- Sr$_{3}$SSe$_{2}$ (P$\bar{3}$m1), (11$\bar{2}$0) slab, film 6.5 angstroms in thickness: HSE06 hybrid DFT calculated bandgap 1.99 eV
- Pb$_{3}$SrSb$_{2}$O (Imm2): TM (remark: doubtful: the cell and its end members may not have kept one structure) energy of mixing ΔE$_{mix}$ (reference states: Sr$_{4}$Sb$_{2}$O and Pb$_{4}$Sb$_{2}$O, both in space group I4mm) -34.64 meV atom⁻¹